Simulation summary

Task: estimate the r2SCAN+rVV10 result for Hf0.5Zr0.5O2:Sn (Pca2₁, Sn on 6.25% of cation sites) ((001) film, εxx = εyy = 0%, single SQS cell (Hf15Zr15Sn2O64)).
Answer: average polar anion displacement relative to the fluorite structure 0.280 Å